{"formula": "monoclinic HfO2", "sg": "P21/c", "case": "interstitial Mo, net spin 1 μB at charge -1 and 0 μB at charge -2", "xc": "HISS + one-dimensional multiphonon theory with HSE06 coupling", "remark": "the carrier changes its orbital on the way; such values missed their lab check badly, and real capture can be far faster", "direct non-radiative multiphonon capture cross-section for electrons at 300 K, defect initially in charge state -1 [cm²]": 3.5e-18}